formula & space group & system & method & κL along c at 300 K (HSE06, phonon BTE) [W m-1 K-1] \\
\hline
hexagonal Hf2ZrO3 & P-62m & temperature: 300 & hybrid DFT (HSE06) & 31.01 \\
monoclinic tristrontium magnesium disilicate (Sr3MgSi2O8) & C2/c & temperature: 300 & hybrid DFT (HSE06) & 1.69 \\